Simulation summary

Calculations on IrPt2NiSi4 (Pm) with PBEsol yield a lattice constant a of 5.382 Å, a lattice constant b of 3.506 Å, a lattice constant c of 5.927 Å, a density of 11.19 g/cm³, a mean distance to the nearest neighbour of 2.377 Å and a β of the conventional cell of 90.05 °.
With PBE, we obtain for cubic antiperovskite La3AlN a calculated band gap of 0.0 eV.
With PBE, we obtain for tetragonal ScYAl2O6 (No. 121) a mean electron mass of 1.07 electron masses.
With PBE0@PBE, we obtain for GaAlS3 (Cc) (+1.5% biaxial strain in the (001) plane, other dimensions held) a calculated smallest direct gap of 4.036 eV.
Calculations on hexagonal ScBN2 (No. 187) with rev-vdW-DF2 yield an energy of formation of 0.2 eV per atom.
With r2SCAN, we obtain for tetragonal TiHfCN (No. 123) (-2.4% biaxial strain in the (100) plane, other dimensions held) a density of states within about 0.2 eV of the Fermi level of 0.275 states/eV per atom, a mean Fermi velocity of 7.105 10⁵ m/s, an energy relative to the unstrained cell of 29.25 meV/atom and a mean in-plane stress, positive in tension of -18.50 GPa.
Calculations on Sc2GaN3 (I4/mmm) with PBEsol yield a mean electron mass of 0.23 electron masses.
With PBEsol, we obtain for Pt2InP (Pmn21) a density of 13.23 g/cm³, a mean distance to the nearest neighbour of 2.460 Å, a lattice constant a of 3.494 Å, a lattice constant b of 6.459 Å, a lattice constant c of 5.960 Å and a mean distance from the P site to its 6 nearest neighbours of 2.493 Å.
Calculations on monoclinic TiNbMoSi6 (No. 3) (-1.2% biaxial strain in the (001) plane) with WC yield a density of states within about 0.2 eV of the Fermi level of 0.341 states/eV per atom, an energy relative to the unstrained cell of 6.027 meV/atom and a mean in-plane stress, positive in tension of -5.752 GPa.
With MACE-MPA-0 (machine-learned potential), we obtain for orthorhombic NaLaRu2O6 (No. 44) (remark: without LO-TO splitting) a top optical phonon of 584 cm⁻¹.
In the lab, Si3N4 (phase not stated) shows a formation enthalpy of -787.8 kJ/mol (298.15 K). With LAK, we obtain for willemite-II silicon nitride (remark: doubtful: it includes the strain energy of another functional's geometry) an energy of formation of -1.2 eV per atom.
Calculations on rhombohedral ordered Sn0.25Si0.75 (No. 160) (+1.5% uniaxial strain along [11-20]) with r2SCAN yield an energy relative to the unstrained cell of 2.138 meV/atom and a uniaxial stress, positive in tension of 1.926 GPa.
In the lab, YScO3 (perovskite, Pnma) shows a density of 4.931 g/cm³ (from unit-cell volume). With r2SCAN, we obtain for hexagonal YScO3 (yttrium scandate) (No. 194) a density of 4.449 g/cm³, a mean distance to the nearest neighbour of 2.109 Å, a lattice constant a of 3.570 Å, a lattice constant c of 12.30 Å and a shortest distance from Sc to another atom of 2.061 Å.
With PBEsol, we obtain for a nanosheet of MnMgSSe (remark: not the ground state; doubtful) an electron affinity of 4.6 eV.
With PBEsol, we obtain for CsCl-type CoGa (remark: without LO-TO splitting) a top optical phonon of 245 cm⁻¹.
Calculations on tetragonal ordered PbS0.5Se0.5 (No. 129) (-0.75% biaxial strain in the (001) plane) with r2SCAN yield a strain normal to the (001) plane of 0.143 %.
With MACE-MPA-0 (machine-learned potential), we obtain for tetragonal Fe2CoNi2 (No. 107) a bulk modulus of 167 GPa.
With SevenNet-l3i5 (machine-learned potential), we obtain for rhombohedral Ba4HfO6 (No. 167) (+1% uniaxial strain along [0001]) an energy relative to the unstrained cell of 0.977 meV/atom and a uniaxial stress, positive in tension of 1.645 GPa.
With PBE+D3(BJ), we obtain for trigonal W3VS7Se (No. 156) (+1% biaxial strain in the (0001) plane) a lattice constant a of 3.199 Å, a lattice constant c of 24.00 Å, a density of 7.074 g/cm³, a mean distance to the nearest neighbour of 2.409 Å, a shortest distance from Se to its first shell of neighbours of 2.531 Å and a longest distance from Se to its first shell of neighbours of 2.531 Å.
Calculations on hexagonal SnC (tin carbide) (No. 186) (started as P63mc (form 1)) with PET-MAD-S 1.6 (machine-learned potential) yield an energy relative to the R3m structure of -0.21 meV/atom.
With PET-MAD-S 1.6+D3(BJ) (machine-learned potential), we obtain for trigonal ordered Cd2PbS2.5Te0.5 (No. 156) an energy of formation of -0.7 eV per atom.
With PBE, we obtain for rhombohedral Hf2Zr2N3 (No. 160) (+1.6% biaxial strain in the (0001) plane) a strain normal to the (0001) plane of -1.045 %.
Calculations on rhombohedral ZrMoSiN (No. 160) with LDA yield a lowest optical phonon at the zone centre (negative if imaginary) of 159.3 cm⁻¹.
Experimentally, VN (Fm-3m) has a density of 6.1 g/cm³ (given as specific gravity) and a = 4.14 Å (cF8). With PBEsol, we obtain for rock-salt VN (Fm-3m) a density of 6.369 g/cm³, a mean distance to the nearest neighbour of 2.038 Å, a lattice constant a of 4.076 Å and a mean distance from the V site to its 6 nearest neighbours of 2.038 Å.